Computed values

crystal; system; functional; remark; result
a-SiO2 slab with 4.1 surface OH per nm²; methoxytrimethylsilane adsorbed, A = 1.45 nm² per cell; r²SCAN+rVV10; "not checked against measurements; one patch of a glass that a learned potential made; the slab has a lower form"; molecular adsorption energy (negative if bound) -1.04 eV
Zr + Hg system (two neutral atoms in free space); most stable electronic state found, E = 0 for the dissociated atoms; scalar-relativistic r²SCAN; "not checked against measurements; r2SCAN's free Zr atom has a configuration that isn't the lowest in CCSD(T)"; "interaction energy (1.8 Å apart) 10.47 eV; interaction energy (2 Å apart) 4.489 eV; interaction energy (2.2 Å apart) 1.607 eV; interaction energy (2.4 Å apart) 0.264 eV; interaction energy (2.6 Å apart) -0.306 eV; interaction energy (2.8 Å apart) -0.495 eV"
C2H6* → 2 CH3* on Al/Ni-terminated NiAl(110); -; RPBE//rev-vdW-DF2; the surface itself rearranges; energy of the transition state relative to the gas-phase reactant 3.18 eV
peroxo species hosting self-trapped holes (charge state +2) in amorphous In-Ga-Zn-O (cation composition 3:2:1); averaged over sites at the valence band maximum; DD-PBE0; "a learned potential made the glass; not checked against measurements, and a related check on crystals missed"; "transition level below conduction band (+2/0) 1.92 eV; transition level above valence band (+2/0) 1.38 eV"